compound  space group  system  functional  formation energy [eV]
PtSe2  -  Pt_Se× center in a sheet, 36-atom cell, Se-rich  PET-OMAD-S (machine-learned potential)  3.5
ordered ScGa0.5Al0.5O3  R3  V_Al× center, 40-atom cell, from the pure elements  SevenNet-l3i5 (machine-learned potential)  10.7